## CsAtCl₂ in R3̄m
r²SCAN+rVV10 results
cell volume per atom: 35 A^3/atom

## AlCu₂Ca₂ in C2/c
DFT (r2SCAN) results
resistivity × MFP, worst axis: 23.6 ×10⁻¹⁶ Ω m²

## K2CuPdF6 in I4/mmm
r²SCAN shifted to the HSE06 gap results
n_o(589 nm): 1.88
n (E ∥ c, λ = 589 nm): 1.81

## Y5GaS5 in C2/m
DFT (r2SCAN) results
V_zz at the Ga nucleus: -1.21 ×10²¹ V/m²
electric field gradient asymmetry η at the gallium nucleus: 0.34
absolute value of the nuclear quadrupole coupling constant of gallium: 5.02 MHz
highest pure quadrupole resonance frequency of gallium: 2.56 MHz

## InLa₂ in P6̄m2
DFT (r2SCAN) results
formation enthalpy: -0.5 eV/atom

## U₄Ba₃O₁₂ in C2/m
r²SCAN+U results
valence-band separation E_v1 − E_v2 within the VBM spin channel: 0.00 eV

## NbAu8 in I4/mmm
DFT (r2SCAN) results
Fermi-level DOS projected onto Nb 4d orbitals (per eV per Nb atom): 1.46
Fermi-level DOS projected onto Au 5d orbitals (per eV per Au atom): 0.094

## Tl2UBr5Cl in I4mm
hybrid DFT (HSE06) results
calculated direct gap E_g^dir: 3.10 eV